DFT results

At the r2SCAN molecular dynamics level, the recoil ejection of Zn(SH) from the surface of zinc-blende ZnS(110), with one H2S for each top Zn, a third of them split into SH and H (kick along the outward normal to the group Zn(SH) as a whole, which has 3 Zn-S bonds to the surface and whose Zn lies 2.71 Å below the highest atom, 1.22 nm² cell at 0 K, one trajectory after a recoil of 10.83 eV) shows a potential energy change at 12.85 fs of 0.53 eV, a potential energy change at 22.99 fs of 1.25 eV, a potential energy change at 35.73 fs of 2.22 eV, a potential energy change at 48.92 fs of 3.15 eV, a potential energy change at 62.12 fs of 3.90 eV and a potential energy change at 77.52 fs of 4.65 eV.

According to r2SCAN molecular dynamics, the recoil ejection of Br from the surface of pristine Cu(110) after an uptake of 8.4 Br atoms nm⁻² (kick along the outward normal to the Br atom, which has 5 Br-Cu bonds to the surface and lies 0.16 Å below the highest atom, 0.72 nm² cell at 0 K, one trajectory after a recoil of 3.157 eV) (remark: may be off, as the trajectory didn't conserve energy well) has a potential energy change at 221.01 fs of 2.51 eV.